1. diamond cubic silicon, indium–fluorine complex (In_Si–F_i), charge 0, C1 but nearly Cs symmetry, atom: the defect's F, with 1 Si and 1 In as neighbours: r²SCAN Einstein frequency along the stiffest axis (all other atoms fixed) 649 cm⁻¹, second-highest vibrational wavenumber from the single-atom partial Hessian (all other atoms frozen) 176 cm⁻¹, Einstein wavenumber along the softest principal axis (all other atoms fixed) 111 cm⁻¹
2. polar orthorhombic (Pca21) Hf0.5Zr0.5O2 with Lu on 6.25% of the cation sites and compensating vacancies on 1.56% of the O sites, (111) film at 0% biaxial strain, one quasi-random Hf15Zr15Lu2O63 cell, single domain, axis 1 the long one and 3 along the polarization as counted from fluorite: r2SCAN+rVV10 frozen-ion piezoelectric stress coefficient e33 0.60 C/m2, internal-relaxation part of the piezoelectric stress coefficient e33 -1.87 C/m2, elastic stiffness coefficient C33, clamped-ion contribution 431 GPa
3. amorphous SiO2 with 4.1 OH per 100 Å² of surface, reaction O-H* + Ru(dmbd)(CO)3 → O-Ru(CO)3(dmbd·H)* (Ru(dmbd)(CO)3 = tricarbonyl(2,3-dimethylbutadiene)ruthenium) at a full inhibitor layer of (dimethylamino)trimethylsilane (bound by SiMe3(NMe2) + H* → SiC3H9* + C2H7N; 2.8 per nm²), less one molecule per cell,, cell footprint 1.45 nm²: rev-vdW-DF2//r2SCAN+rVV10 (remark: not checked against measurements; one patch of a glass that a learned potential made; the slab has a lower form) ETS relative to the separated reactants 1.62 eV, activation barrier from the adsorbed state 2.19 eV, reaction energy before product desorption, relative to the separated reactants 0.49 eV
4. polar orthorhombic (Pca2_1) HfO2, La on 12.5% of cation sites, Ce on 6.25% of cation sites, compensating O vacancies on 3.12% of O sites, at zero stress, single quasirandom Hf26La4Ce2O62 supercell without domain walls, tensor axes: 1 long axis, 3 along P (P = 0 in fluorite): r2SCAN+rVV10 (remark: not checked against measurements; the polar phase is strongly distorted) elastic constant C44 77 GPa, elastic constant C55 70 GPa, elastic constant C66 87 GPa